{"compound": "orthorhombic IrMoSi", "space_group": "Pnma", "method": "DFT (r2SCAN)", "shear modulus μ [GPa]": 136, "modulus of elasticity [GPa]": 351}
{"compound": "tetragonal BeZnGe₂N₄", "space_group": "I4̄2m", "method": "DFT (r2SCAN)", "formation energy [eV per atom]": -0.52}